{"formula": "monoclinic PbSiTi10", "sg": "No. 12", "xc": "r2SCAN", "cell parameter a [angstrom]": 8.039, "lattice parameter b [angstrom]": 7.848, "lattice constant c [angstrom]": 6.837, "theoretical density [g/cm3]": 5.752, "average nearest-neighbor distance [angstrom]": 2.768, "β (conventional cell) [deg]": 107.1}
{"formula": "triclinic Li2Nb5O16Ta", "sg": "No. 1", "xc": "r2SCAN", "cell parameter a [angstrom]": 5.028, "lattice parameter b [angstrom]": 7.457, "lattice constant c [angstrom]": 7.509, "theoretical density [g/cm3]": 5.511, "average nearest-neighbor distance [angstrom]": 1.900}